Calculated properties

PBEsol+DMFT gives the (110) surface of Co2PdAl3 in P4/mmm (7.9 Å film) a largest lasting moment of a d shell in the paramagnet of 0.521 μB, a largest instantaneous moment of a d shell of 1.421 μB and a mass enhancement of the quasiparticles of 1.625.